Calculated properties

## bare W(110), reaction C2H5S2* → C2H5S* + S* at a full inhibitor layer of 1,2-ethanedithiol (bound by ethanedithiol → C2H5S2* + ½ H2; 3.4 per nm²), 1.48 nm² cell
transition-state theory on r2SCAN+rVV10 results
remark: this method missed its lab check on layers' densities and losses; faster ways of decomposing weren't searched; the product can fall back, so it assumes a further step that takes 1 s; the products may lie far above their lowest places; with estimated vibrations
log10 of the net rate per site in s⁻¹, ignoring competing reactions (150 °C): 10.1
log10 of the net rate per site in s⁻¹, ignoring competing reactions (250 °C): 8.2
log10 of the net rate per site in s⁻¹, ignoring competing reactions (350 °C): 6.8
log10 of the net rate per site in s⁻¹, ignoring competing reactions (450 °C): 5.8

## bare Cu(110), reaction MoCl5 → MoCl4* + Cl*, 1.08 nm² cell, gas at 10 Pa
transition-state theory on r2SCAN+rVV10 results
remark: this method missed its lab check on sticking probabilities; the saddle may be that of another motion
log10 of the net rate per site in s⁻¹, ignoring competing reactions (150 °C): 4.2
log10 of the net rate per site in s⁻¹, ignoring competing reactions (250 °C): 4.1
log10 of the net rate per site in s⁻¹, ignoring competing reactions (350 °C): 4.1
log10 of the net rate per site in s⁻¹, ignoring competing reactions (450 °C): 4.1

## a-HfO2 (6.7 OH/nm²), reaction [C7H17NO2Si]H* + Hf(NMe2)4 → [C7H17NO2Si]Hf(NMe2)3* + HNMe2 (Hf(NMe2)4 = tetrakis(dimethylamido)hafnium) at a full inhibitor layer of (3-aminopropyl)triethoxysilane (bound by APTES + H* → SiC7H18NO2* + C2H6O; 1.7 per nm²), surface cell area 1.19 nm²
r2SCAN+rVV10 results
remark: one patch of a glass that a learned potential made
reacting H-N distance at the transition state (shorter of two): 1.28 Å
reacting H-N distance at the transition state (longer of two): 1.32 Å
reacting Hf-N distance at the transition state (shorter of two): 2.27 Å
reacting Hf-N distance at the transition state (longer of two): 2.30 Å

## bare Ru(0001) slab, reaction [C6H6N]* + Hf(MeCp)2Me2 → Me* + [C6H6N]Hf(MeCp)2Me* (Hf(MeCp)2Me2 = dimethylbis(methylcyclopentadienyl)hafnium) at a full inhibitor layer of aniline (bound by aniline → C6H6N* + ½ H2; 1.9 per nm²), surface cell area 1.57 nm²
r2SCAN+rVV10 results
remark: not checked against measurements
reaction energy (from the separated reactants to the adsorbed products): -1.61 eV

## model ruthenium native oxide, disordered RuO2 on Ru(0001), OH density 3.8 per nm², reaction O-H* + MoO2Br2 → O-MoO2Br* + HBr, supercell area 1.57 nm², p_gas = 10 Pa
transition-state theory on rev-vdW-DF2//r2SCAN+rVV10 results
remark: this method missed its lab check on sticking probabilities; includes a change of the surface's moments; its electronic state is in doubt; one patch of a glass that a learned potential made; the adsorbed molecule has a nearly broken bond; the product isn't quite the equation's
log10 of the net rate per site in s⁻¹, ignoring competing reactions (150 °C): 1.9
log10 of the net rate per site in s⁻¹, ignoring competing reactions (250 °C): 4.0
log10 of the net rate per site in s⁻¹, ignoring competing reactions (350 °C): 4.0
log10 of the net rate per site in s⁻¹, ignoring competing reactions (450 °C): 3.8

## clean TiN(100) surface, reaction Mo(CO)6 → Mo(CO)5* + CO* at a full inhibitor layer of 1,3-dimethylimidazol-2-ylidene (bound by IMe → C5H7N2* + ½ H2; 3.4 per nm²), less one molecule per cell,, surface cell area 1.78 nm²
optB88-vdW//r2SCAN+rVV10 results
remark: not checked against measurements
reaction energy (from the separated reactants to the adsorbed products): -0.98 eV

## a-SiO2 (4.1 OH/nm²), reaction Ru(PhEt)(Et-chd) → Ru(PhEt)* + Et-chd (Ru(PhEt)(Et-chd) = (1-ethyl-1,4-cyclohexadiene)(ethylbenzene)ruthenium) at a full inhibitor layer of trimethoxy(propyl)silane (bound by Si(nPr)(OMe)3 + H* → SiC5H13O2* + CH4O; 2.8 per nm²), supercell area 1.45 nm², p_gas = 10 Pa
transition-state theory on rev-vdW-DF2//r2SCAN+rVV10 results
remark: not checked against measurements; from a constrained structure, not a true saddle; one patch of a glass that a learned potential made; the slab has a lower form; with estimated vibrations
log10 of the rate constant of the reaction from the adsorbed state in s⁻¹ (250 °C): -47.0

## Si(100)-(2×1), with one NH2 and one H on each dimer, and every NH2 on the same side of the row, tricarbonyl(trimethylenemethane)ruthenium adsorbed on a full inhibitor layer of butanethiol (bound by BuSH + NH2* → C4H9S* + NH3; 3.4 per nm²), 1.18 nm² cell
optB88-vdW//r2SCAN+rVV10 results
remark: not checked against measurements
molecular adsorption energy (negative if bound): -0.61 eV

## wurtzite CoO(0001) with 5.7 bridging OH per nm² (a model of cobalt's native oxide), reaction [C4H9O3P]H* + Ru(EtCp)2 → [C4H9O3P]Ru(EtCp)* + EtCpH (Ru(EtCp)2 = bis(ethylcyclopentadienyl)ruthenium) at a full inhibitor layer of butylphosphonic acid (bound by BuPO3H2 → PC4H10O3* + H*; 2.8 per nm²), 1.40 nm² cell
HSE06-D3(BJ)//r2SCAN+rVV10 results
remark: not checked against measurements
reaction energy (from the separated reactants to the adsorbed products): 0.65 eV

## bare Mo(110) slab, reaction Mo(CO)6 → Mo(CO)5* + CO* at a full inhibitor layer of N,N-dimethylaniline (bound by PhNMe2 → C8H10N* + ½ H2; 2.0 per nm²), supercell area 1.54 nm², p_gas = 10 Pa
transition-state theory on rev-vdW-DF2//r2SCAN+rVV10 results
remark: not checked against measurements; from a constrained structure, not a true saddle; other bonds change too; with estimated vibrations
log10 of the net rate per site in s⁻¹, ignoring competing reactions (150 °C): -3.1
log10 of the net rate per site in s⁻¹, ignoring competing reactions (250 °C): -3.2
log10 of the net rate per site in s⁻¹, ignoring competing reactions (350 °C): -3.2

## hydroxylated monoclinic ZrO2(-111), with 4.5 bridging OH per nm², tetrakis(dimethylamido)hafnium adsorbed on a full inhibitor layer of acetic acid (bound by AcOH + OH* → C2H3O2* + H2O; 4.5 per nm²), 1.33 nm² cell
r2SCAN+rVV10 results
shortest distance from the molecule's Hf to an inhibitor's O: 2.38 Å
height of the precursor's Hf above the undisturbed layer's top heavy atom: 1.1 Å
net Bader charge of the adsorbed molecule: 0.01 e